[HSE06//r2SCAN+rVV10] adsorbed N monomer on clean α-Al2O3(0001) (remark: the same calculation in r2SCAN+rVV10 missed its lab check on barriers; assumes that the spin changes freely along the path): ΔE_hop, easy direction = 0.847 eV
[r2SCAN+rVV10] a single W adatom on Al(111) with Pb in a quarter of its top layer (remark: not checked against measurements; a lower route may have been missed; the adatom is metastable, as it's lower once it enters or rearranges the surface; it may sink or react before it hops; the added element's arrangement is assumed): ΔE_hop, easy direction = 0.859 eV, adatom–surface atom exchange barrier, E_ex = 0.627 eV
[GGA-PBEsol] isolated Ti adatom on W(110) under 3% biaxial compressive strain (remark: not checked against measurements): ΔE_hop, easy direction = 0.454 eV
[r2SCAN+rVV10] a single Au adatom on Zn(0001) (remark: this method missed its lab check on barriers): ΔE_hop, easy direction = 0.118 eV, adatom–surface atom exchange barrier, E_ex = 0.696 eV
[RPBE] single Ta adatom on the adsorbate-free W-terminated WC(0001) face (remark: the same calculation in r2SCAN+rVV10 missed its lab check on barriers): ΔE_hop, easy direction = 0.377 eV
[r2SCAN+rVV10] a single F adatom on V(110) (remark: this method missed its lab check on barriers; the slab's magnetism may be an artefact): ΔE_hop, easy direction = 0.274 eV
[r2SCAN+rVV10] a single Pb adatom on monolayer 1T-PtSe2 (remark: this method missed its lab check on barriers; may depend on the cell and k-mesh): ΔE_hop, easy direction = 0.056 eV
[r2SCAN+rVV10] one adsorbed Na atom on an Rh(100) substrate (remark: this method missed its lab check on barriers; the program warned about an electronic state): ΔE_hop, easy direction = 0.113 eV
[RPBE] P_1 on clean TaC(100) (remark: the same calculation in r2SCAN+rVV10 missed its lab check on barriers): ΔE_hop, easy direction = 0.844 eV
[r2SCAN+rVV10] isolated Sn atom on pristine Pnma-NiSi(010) (b < a, c) (remark: this method missed its lab check on barriers; probably depends on the cell's size; the thin slab distorts; the surface is metastable, as it has a lower form): ΔE_hop, easy direction = 0.724 eV, hopping diffusion barrier E_hop along the next-easiest direction after the easiest = 0.821 eV
[GGA-PBEsol] a single In adatom on Zr(0001) (remark: the same calculation in r2SCAN+rVV10 missed its lab check on barriers): ΔE_hop, easy direction = 0.082 eV
[r2SCAN+rVV10] one adsorbed P atom on an Re(0001) substrate (remark: this method missed its lab check on barriers): ΔE_hop, easy direction = 0.207 eV
[RPBE] single adsorbed Co atom on θ-TaN(0001) bearing a full NH layer at the next N positions (remark: the same calculation in r2SCAN+rVV10 missed its lab check on barriers; an idealized termination): ΔE_hop, easy direction = 0.914 eV
[HSE06//r2SCAN+rVV10] a single Ta adatom on monolayer MoSe2 (remark: the same calculation in r2SCAN+rVV10 missed its lab check on barriers; the adatom is metastable, as it's lower once it enters or rearranges the surface; it may sink or react before it hops): ΔE_hop, easy direction = 0.714 eV
[r2SCAN+rVV10] one adsorbed In atom on an Os(0001) substrate (remark: this method missed its lab check on barriers): ΔE_hop, easy direction = 0.098 eV
[r2SCAN+rVV10] Pd_1 on clean GaAs(110) (remark: this method missed its lab check on barriers; it lies within the top layers, so is no ordinary adatom): ΔE_hop, easy direction = 0.464 eV
[r2SCAN+rVV10] isolated Mn adatom on Au(111) under 3% biaxial compressive strain (remark: not checked against measurements; the adatom is metastable, as it's lower once it enters or rearranges the surface): ΔE_hop, easy direction = 0.045 eV
[GGA-PBEsol] isolated Ni adatom on Ag(111) under 3% biaxial compressive strain (remark: not checked against measurements): ΔE_hop, easy direction = 0.054 eV
[RPBE] single Ta atom adsorbed on the Cu(100) surface at a biaxial tensile strain of 3% (remark: not checked against measurements; the adatom is metastable, as it's lower once it enters or rearranges the surface; functionals disagree on its spin): ΔE_hop, easy direction = 0.694 eV, adatom–surface atom exchange barrier, E_ex = 0.140 eV
[r2SCAN+rVV10] isolated Ga adatom on NH-terminated TiN(111) (1 ML NH on the sites of the next N layer) (remark: this method missed its lab check on barriers; an idealized termination): ΔE_hop, easy direction = 0.388 eV
[HSE06//r2SCAN+rVV10] a single Ag adatom on bare monoclinic HfO2(-111) (remark: the same calculation in r2SCAN+rVV10 missed its lab check on barriers): ΔE_hop, easy direction = 0.179 eV, hopping diffusion barrier E_hop along the next-easiest direction after the easiest = 0.204 eV
[rev-vdW-DF2] single Ti adatom on graphene under 3% of biaxial tension (remark: the same calculation in r2SCAN+rVV10 missed its lab check on barriers; a closer site of lower spin may have been missed): ΔE_hop, easy direction = 0.609 eV
[GGA-PBEsol] isolated Ta adatom on Ir(111) under 1.5% biaxial compressive strain (remark: not checked against measurements): ΔE_hop, easy direction = 0.551 eV
[r2SCAN+rVV10] a single Sn adatom on bare GaN(10-10) (remark: this method missed its lab check on barriers): ΔE_hop, easy direction = 0.418 eV
[r2SCAN+rVV10] single Ga adatom supported on a WSe2 monolayer sheet (remark: this method missed its lab check on barriers): ΔE_hop, easy direction = 0.134 eV
[RPBE] a single Au adatom on Pd(100) (remark: the same calculation in r2SCAN+rVV10 missed its lab check on barriers; the slab's magnetism may be an artefact): ΔE_hop, easy direction = 0.508 eV, adatom–surface atom exchange barrier, E_ex = 0.863 eV
[rev-vdW-DF2] single In adatom on Si(100)-(2×1), with one OH and one H on each dimer, and every OH on the same side of the row (remark: the same calculation in r2SCAN+rVV10 missed its lab check on barriers): ΔE_hop, easy direction = 0.576 eV, hopping diffusion barrier E_hop along the next-easiest direction after the easiest = 0.583 eV
[RPBE] a single W adatom on Mo(110) with Ir in a quarter of its top layer (remark: not checked against measurements; the added element's arrangement is assumed): ΔE_hop, easy direction = 1.266 eV, adatom–surface atom exchange barrier, E_ex = 1.536 eV
[RPBE] a single Sb adatom on bare RuAl(110) (remark: the same calculation in r2SCAN+rVV10 missed its lab check on barriers): ΔE_hop, easy direction = 0.641 eV
[r2SCAN+rVV10] W_1 on clean TiC(100) (remark: this method missed its lab check on barriers): ΔE_hop, easy direction = 1.272 eV
[r2SCAN+rVV10] one adsorbed Al atom on an Hf(0001) substrate (remark: this method missed its lab check on barriers; the slab's magnetism may be an artefact): ΔE_hop, easy direction = 0.238 eV
[r2SCAN+rVV10] a single Ge adatom on monolayer 1T-PtS2 (remark: this method missed its lab check on barriers; the program warned about an electronic state): ΔE_hop, easy direction = 0.112 eV